DFT results

[r2SCAN] CNb2S MAX phase (remark: the crystal is unstable): energy liberated by reaction with solid Al = 0.88 eV per Al atom